Cohesive energy: theory against experiment

HgF2 (Fm-3m)
- lab: 2.25 eV per atom (heats of formation)
- calculated, DFT (r2SCAN): 2.35 eV/atom
- calculated, DFT (PBE): 2.22 eV/atom
- calculated, r2SCAN+rVV10: 2.49 eV/atom
- calculated, AFQMC, on the r2SCAN structure: 2.37 eV/atom
- calculated, RPA, on the r2SCAN structure: 2.13 eV/atom

zinc-blende BeSe
- lab: 725 kJ/mol, or 3.76 eV per atom (heats of formation)
- calculated, DFT (r2SCAN): 4.1 eV/atom
- calculated, r2SCAN+rVV10: 4.24 eV/atom
- calculated, AFQMC: 4.085 eV/atom
- calculated, the RPA on formation and cohesion (on r2SCAN's orbitals): 3.82 eV/atom
- calculated, the RPA on formation and cohesion (on PBEsol's orbitals): 3.76 eV/atom

rock-salt RbH (Fm-3m)
- lab: 1.82 eV per atom
- lab: 82.8 kcal/mol, or 1.8 eV per atom (298 K)
- calculated, DFT (PBE): 1.68 eV/atom
- calculated, AFQMC, on the r2SCAN+rVV10 structure: 1.85 eV/atom
- calculated, diffusion Monte Carlo, on the r2SCAN+rVV10 structure: 1.84 eV/atom
- calculated, AFQMC on cohesion (with the RPA's size correction): 1.84 eV/atom
- calculated, DFT (r2SCAN): 1.8 eV/atom

NaOH (Cmcm)
- lab: 999.75 kJ/mol, or 3.4539 eV per atom (298 K)
- calculated, DFT (r2SCAN): 3.52 eV/atom
- calculated, r2SCAN+rVV10: 3.58 eV/atom